Simulation summary

PbSc3(BO3)4 (space group R32) was studied in r2SCAN, where its formation enthalpy equals -2.90 eV/atom.
SrAu4Zn2 (space group I4/mmm) was studied in r2SCAN, where its formation enthalpy equals -0.47 eV/atom.
CrNi14Ir (space group Amm2) was studied in r2SCAN, where its formation enthalpy equals 0.03 eV/atom.
SrAg2Al (space group P63/mmc) was studied in r2SCAN, where its formation enthalpy equals -0.26 eV/atom.
ScNpO4 (space group Cmmm) was studied in r2SCAN, where its formation enthalpy equals -3.50 eV/atom.
Within r2SCAN, Mg3Ga2Al3 (space group P63/mmc) is found to have a formation enthalpy of -0.02 eV/atom.
Hf4GeP (space group P4/mcc) was studied in r2SCAN, where its formation enthalpy equals -0.89 eV/atom.
C20H36N6NiS2 (space group P-1) was studied in r²SCAN+rVV10, where its formation enthalpy equals -0.13 eV/atom.
Within r2SCAN, Ta8W2Mo (space group C2/m) is found to have a formation enthalpy of -0.08 eV/atom.
Within r2SCAN, full-Heusler Mn2TiSi is found to have a formation enthalpy of -0.41 eV/atom.
Fe2(C2O4)(HPO4)2·2H2O (space group P-1) was studied in r²SCAN+U+rVV10, where its formation enthalpy equals -1.62 eV/atom.
RbTl3In2Br6 (space group C2/m) was studied in r²SCAN+rVV10, where its formation enthalpy equals -1.01 eV/atom.
Fr2NaNpCl6 (space group Fm-3m) was studied in r²SCAN+rVV10, where its formation enthalpy equals -2.38 eV/atom.
Within r2SCAN, TlCuSbS3 (space group Cmcm) is found to have a formation enthalpy of -0.29 eV/atom.
Within r2SCAN, Zr3BTe (space group Cmcm) is found to have a formation enthalpy of -0.81 eV/atom.
Au4Zn2Sn3 (space group C2/m) was studied in r2SCAN, where its formation enthalpy equals -0.06 eV/atom.
LaAu3In4 (space group P4/mmm) was studied in r2SCAN, where its formation enthalpy equals -0.55 eV/atom.
Within r2SCAN, NiPdSb (space group P4/nmm) is found to have a formation enthalpy of -0.27 eV/atom.
Within r2SCAN, Gd3Rh2Cd3 (space group P-62m) is found to have a formation enthalpy of -0.56 eV/atom.
SrMgAl (space group Pnma) was studied in r2SCAN, where its formation enthalpy equals -0.16 eV/atom.
Sc5TiAl3 (space group P63/mcm) was studied in r2SCAN, where its formation enthalpy equals -0.35 eV/atom.
SmCo2Al8 (space group Pbam) was studied in r2SCAN, where its formation enthalpy equals -0.45 eV/atom.
Within r2SCAN, CaCrMnC2 (space group I-4m2) is found to have a formation enthalpy of -0.06 eV/atom.
kanonaite (MnAlSiO5) was studied in r²SCAN+U, where its formation enthalpy equals -2.88 eV/atom.
Sc2Fe2Ga (space group Immm) was studied in r2SCAN, where its formation enthalpy equals -0.19 eV/atom.
C12H24B2F8Na5NdO21 (space group R32) was studied in r²SCAN+rVV10, where its formation enthalpy equals -1.43 eV/atom.
Within r²SCAN+U, V(BF4)2 (space group C2/c) is found to have a formation enthalpy of -3.06 eV/atom.
NaSr2NpTe4 (space group P2/m) was studied in r²SCAN+rVV10, where its formation enthalpy equals -1.66 eV/atom.
ScRhAu2 (space group P4/mmm) was studied in r2SCAN, where its formation enthalpy equals -0.72 eV/atom.
ScTaFe2 (space group Fm-3m) was studied in r2SCAN, where its formation enthalpy equals 0.01 eV/atom.
Within r2SCAN, NbPt6Al (space group P4/mmm) is found to have a formation enthalpy of -0.73 eV/atom.
Within r2SCAN, Ni9In2Ga (space group P4/mmm) is found to have a formation enthalpy of -0.12 eV/atom.